When MnPd3In (space group C2/c) is calculated with DFT (r2SCAN), the worst-axis resistivity scaling figure of merit ρ$_{0}$ × λ is 20.7 ×10⁻¹⁶ Ω m².

When La$_{2}$PtGa$_{7}$ (space group P$\bar{4}$m2) is calculated with DFT (r2SCAN), the worst-axis resistivity scaling figure of merit ρ$_{0}$ × λ is 38.1 ×10⁻¹⁶ Ω m².

When PdPtP (space group Pnma) is calculated with DFT (r2SCAN), the worst-axis resistivity scaling figure of merit ρ$_{0}$ × λ is 20.7 ×10⁻¹⁶ Ω m².

We ran DFT (r2SCAN) on Sc$_{3}$Au$_{4}$Si$_{2}$ (space group C2/m) and found that its worst-axis resistivity scaling figure of merit ρ$_{0}$ × λ is 24.9 ×10⁻¹⁶ Ω m².

We ran DFT (r2SCAN) on Ti$_{3}$GaC (space group Cmmm) and found that its worst-axis resistivity scaling figure of merit ρ$_{0}$ × λ is 29.2 ×10⁻¹⁶ Ω m².

We ran DFT (r2SCAN) on LuPdGa (space group Pnma) and found that its worst-axis resistivity scaling figure of merit ρ$_{0}$ × λ is 23.1 ×10⁻¹⁶ Ω m².

We ran DFT (r2SCAN) on ScZnSn2 (space group P4/mmm) and found that its worst-axis resistivity scaling figure of merit ρ$_{0}$ × λ is 13.5 ×10⁻¹⁶ Ω m².

When Li$_{4}$MgPt$_{2}$Al (space group P$\bar{4}$m2) is calculated with DFT (r2SCAN), the worst-axis resistivity scaling figure of merit ρ$_{0}$ × λ is 15.4 ×10⁻¹⁶ Ω m².

When La8CuSn2 (space group C2/m) is calculated with DFT (r2SCAN), the worst-axis resistivity scaling figure of merit ρ$_{0}$ × λ is 43.1 ×10⁻¹⁶ Ω m².

When Sr$_{2}$Ag (space group C2/m) is calculated with DFT (r2SCAN), the worst-axis resistivity scaling figure of merit ρ$_{0}$ × λ is 28.3 ×10⁻¹⁶ Ω m².

When Sc$_{6}$Co$_{2}$Sn (space group Immm) is calculated with DFT (r2SCAN), the worst-axis resistivity scaling figure of merit ρ$_{0}$ × λ is 66.0 ×10⁻¹⁶ Ω m² and the transport spin polarisation is 1 %.

We ran DFT (r2SCAN) on Zr$_{5}$Ru$_{4}$Zn (space group P4/mmm) and found that its worst-axis resistivity scaling figure of merit ρ$_{0}$ × λ is 68.4 ×10⁻¹⁶ Ω m².

We ran DFT (r2SCAN) on CuAu12Al6 (space group R-3) and found that its worst-axis resistivity scaling figure of merit ρ$_{0}$ × λ is 15.9 ×10⁻¹⁶ Ω m².

We ran r²SCAN+rVV10 on AgBi$_{2}$ (space group C2/m) and found that its worst-axis resistivity scaling figure of merit ρ$_{0}$ × λ is 12.0 ×10⁻¹⁶ Ω m².

We ran DFT (r2SCAN) on MnCo$_{2}$NiN (space group P4/mmm) and found that its worst-axis resistivity scaling figure of merit ρ$_{0}$ × λ is 16.8 ×10⁻¹⁶ Ω m² and its transport spin polarisation is 19 %.

We ran DFT (r2SCAN) on WFeNi$_{2}$ (space group I$\bar{4}$m2) and found that its worst-axis resistivity scaling figure of merit ρ$_{0}$ × λ is 10.1 ×10⁻¹⁶ Ω m² and its transport spin polarisation is -1 %.